Calculated properties

Q: What does r2SCAN give for orthorhombic PtSi [Pnma]?
A: The density of states within about 0.4 eV of the Fermi level is 0.245 states/eV per atom.